Crystal; Case; Method; Remark; Transition level above valence band of 4H-SiC (+1/0) [eV]
C dangling bond (backed by three C, a C on a Si site of the top layer) with P in place of the C near the interface of SiO2 on the polar faces of 4H-SiC (model 4); interface 1 (SiO2 on the silicon face, (0001), of 4H-SiC), 1.1 Å into the 4H-SiC; r2SCAN; "one site in one model; the same calculation in HSE06 missed its lab check"; 0.34
H_i near the Al2O3/4H-SiC(0001) interface; 3.7 Å into the amorphous Al2O3 from interface 1, the Si face, (0001), of 4H-SiC against Al2O3, bonded to 1 O at charge +1, bonded to 2 Al at charge -1; r2SCAN; "one site in one model; one charge is only metastable; its depth differs with its charge; the same calculation in HSE06 missed its lab check"; 3.40